Crystal	Symmetry	System	Method	Remark	Result
Co-Cu-Au-In compound CoCu₃Au₄In₄	P2/m	-	PBEsol+DMFT	-	calculated E_gap 0.00 eV
ScAuOSe	P2₁	Cd substitutional on Au (Cd_Au) (6-fold site), 1 out of 8	HSE06	doubtful: it includes the strain energy of another functional's geometry	substitutional energy 0.30 eV
Ru-Ni-Al compound RuNi₂Al₃	P-3m1	-	LDA	-	average DOS within approximately ±0.4 eV of the Fermi level 0.513 states/eV per atom
indium tantalate	Cmmm	(100) surface plane, thickness t = 16.9 Å	r²SCAN	-	ionization potential 7.01 eV
HZO	I4₁/amd	(110) surface plane, thickness t = 3.6 Å	LDA	-	E_vac − E_CBM 2.60 eV
Ru-Co-Ga compound RuCoGa₂	Fm-3m	(110) surface plane, thickness t = 6.2 Å	r2SCAN+rVV10	-	average DOS within approximately ±0.2 eV of the Fermi level 0.533 states/eV per atom; DOS spin polarization near EF -5.17 %; largest local magnetic moment (spin contribution) 1.613 μ_B
TaNb2Ge2	P4/mbm	(101) surface, 9.4 Å film	BEEF-vdW	-	average DOS within approximately ±0.2 eV of the Fermi level 0.613 states/eV per atom
germanium monoxide	-	Al substitutional on Ge (Al_Ge) in a sheet, x_Al = 12.5%	HISS	doubtful	E_vac − E_CBM 2.88 eV
Co-Pt-Ni compound CoPt₂Ni₃	Cm	(010) surface plane, thickness t = 5.3 Å	HISS	doubtful: it includes the strain energy of another functional's geometry	E_surf 1.79 J m⁻²
magnesium manganese sulfide Mg₅MnS₆	C2/m	-	HSEsol	-	calculated largest energy gap near the Fermi level 2.970 eV; calculated HOMO-LUMO gap 2.970 eV; largest local magnetic moment (spin contribution) 4.566 μ_B
Mn3Ir	Pm-3m	-	r²SCAN	doubtful	volume 15.0 Å³ per atom
BaRh2In	-	(10-10) film, about 12 Å thick (on the ordered crystal's own axes), with Cu for the outermost Rh	HSE12	-	work function Φ 3.22 eV